{"compound": "Sr3Pt4Cd7", "space_group": "C2/m", "system": "(001) surface", "method": "r2SCAN meta-GGA", "work function [eV]": 3.61}
{"compound": "(031) Y3Cu2Ga9 surface", "space_group": "Immm", "method": "r2SCAN meta-GGA", "work function [eV]": 3.73}
{"compound": "(112) LaPdZnSi2 surface", "space_group": "I-4m2", "method": "r2SCAN meta-GGA", "work function [eV]": 4.03}
{"compound": "MgPdAu4", "space_group": "C2/m", "system": "(100) surface", "method": "r2SCAN meta-GGA", "work function [eV]": 4.82}
{"compound": "Nb5Sn", "space_group": "Cmmm", "system": "(110) surface", "method": "r2SCAN meta-GGA", "work function [eV]": 4.44}
{"compound": "(211) Pr2Pt2In surface", "space_group": "P4/mbm", "method": "r2SCAN meta-GGA", "work function [eV]": 3.34}
{"compound": "La5N4Cl", "space_group": "C2/m", "system": "(201) surface", "method": "r2SCAN+rVV10", "work function [eV]": 1.94}
{"compound": "(31-1) Er3Co2Ge4 surface", "space_group": "C2/m", "method": "r2SCAN meta-GGA", "work function [eV]": 3.88}
{"compound": "(011) CaNi5Si2 surface", "space_group": "Immm", "system": "no spin", "method": "r2SCAN meta-GGA", "work function [eV]": 2.84}
{"compound": "(001) Ruddlesden-Popper Sr4Fe3O10 surface", "method": "r2SCAN meta-GGA", "work function [eV]": 2.81}
{"compound": "(211) HfAu2 surface", "space_group": "I4/mmm", "method": "r2SCAN meta-GGA", "work function [eV]": 4.57}
{"compound": "NaAg4Ga2", "space_group": "P42/mnm", "system": "(310) surface", "method": "r2SCAN meta-GGA", "work function [eV]": 3.83}